DFT results

| Crystal | Symmetry | Theory | Result |
|---|---|---|---|
| MgNi14Cu | Amm2 | r²SCAN | PDOS(EF) of nickel 3d orbitals per eV per atom of Ni 1.04; PDOS(EF) of copper 3d orbitals per eV per atom of Cu 0.21 |
| cerium copper silicide CeCu2Si2 | I4/mmm | r²SCAN | PDOS(EF) of cerium 5d orbitals per eV per atom of Ce 0.32; PDOS(EF) of cerium 4f orbitals per eV per atom of Ce 1.22; PDOS(EF) of copper 3d orbitals per eV per atom of Cu 0.059; PDOS(EF) of silicon 3p orbitals per eV per atom of Si 0.18 |
| MnPd8Ge2 | Cm | r²SCAN | PDOS(EF) of manganese 3d orbitals per eV per atom of Mn 0.19; PDOS(EF) of palladium 4d orbitals per eV per atom of Pd 0.29; PDOS(EF) of germanium 4s orbitals per eV per atom of Ge 0.080; PDOS(EF) of germanium 4p orbitals per eV per atom of Ge 0.46 |
| yttrium platinum silicide Y3Pt2Si3 | Cmcm | r²SCAN | PDOS(EF) of yttrium 4d orbitals per eV per atom of Y 0.33; PDOS(EF) of platinum 5d orbitals per eV per atom of Pt 0.15; PDOS(EF) of silicon 3p orbitals per eV per atom of Si 0.17 |
| Ca-Mg-Ag compound Ca6Mg5Ag | Cmmm | r²SCAN | PDOS(EF) of calcium 3d orbitals per eV per atom of Ca 0.75; PDOS(EF) of silver 4d orbitals per eV per atom of Ag 0.026 |
| Co-Pd-Pt-Cu compound Co2PdPt4Cu | P4mm | r²SCAN | PDOS(EF) of cobalt 3d orbitals per eV per atom of Co 1.17; PDOS(EF) of palladium 4d orbitals per eV per atom of Pd 0.94; PDOS(EF) of platinum 5d orbitals per eV per atom of Pt 0.60; PDOS(EF) of copper 3d orbitals per eV per atom of Cu 0.31 |
| lithium samarium europium oxide LiSmEu2O4 | Pnma | r²SCAN | PDOS(EF) of samarium 5d orbitals per eV per atom of Sm 0.009; PDOS(EF) of europium 5d orbitals per eV per atom of Eu 0.010; PDOS(EF) of europium 4f orbitals per eV per atom of Eu 0.56; PDOS(EF) of oxygen 2p orbitals per eV per atom of O 0.008 |
| Sc2Ir5AlSi2 | P4/mbm | r²SCAN | PDOS(EF) of scandium 3d orbitals per eV per atom of Sc 0.28; PDOS(EF) of iridium 5d orbitals per eV per atom of Ir 0.23; PDOS(EF) of aluminum 3p orbitals per eV per atom of Al 0.10; PDOS(EF) of silicon 3p orbitals per eV per atom of Si 0.12 |